{"compound": "LiGeO2F", "space_group": "Pnma", "method": "r²SCAN+rVV10", "energy of formation [eV per atom]": -2.38}
{"compound": "LaAgZn6Al4Ta4O24", "space_group": "P23, No. 195", "method": "r2SCAN", "energy of formation [eV per atom]": -2.63}
{"compound": "MnTiTa13W13O77", "space_group": "R3, No. 146", "method": "r²SCAN+rVV10", "energy of formation [eV per atom]": -2.60}
{"compound": "WSi2O7", "space_group": "P4212, No. 90", "method": "r2SCAN", "energy of formation [eV per atom]": -2.70}
{"compound": "cadmium orthosilicate", "space_group": "Fddd, No. 70", "method": "HSE06", "energy of formation [eV per atom]": -1.91}
{"compound": "HfNbC2", "space_group": "P4/nmm, No. 129", "method": "PBEsol", "energy of formation [eV per atom]": -0.81}
{"compound": "hafnium diantimonide", "space_group": "C2/m, No. 12", "method": "r²SCAN+rVV10", "energy of formation [eV per atom]": -0.36}
{"compound": "Hg2(S3)(SO4)", "space_group": "P21/m, No. 11", "method": "r²SCAN+rVV10", "energy of formation [eV per atom]": -0.71}
{"compound": "CaNi4In", "space_group": "F-43m, No. 216", "method": "r2SCAN", "energy of formation [eV per atom]": -0.17}
{"compound": "nickel molybdate", "space_group": "P-1, No. 2", "method": "r²SCAN+U+rVV10", "energy of formation [eV per atom]": -1.72, "expt.": "NiMoO4 (C2/m): formation enthalpy = -251.3 kcal/mol, or -1.816 eV/atom (298 K)"}
{"compound": "PrPdSb", "space_group": "P63/mmc, No. 194", "method": "r2SCAN", "energy of formation [eV per atom]": -1.20}
{"compound": "Cs7SbTe2", "space_group": "Cmc21, No. 36", "method": "r²SCAN+rVV10", "energy of formation [eV per atom]": -0.89}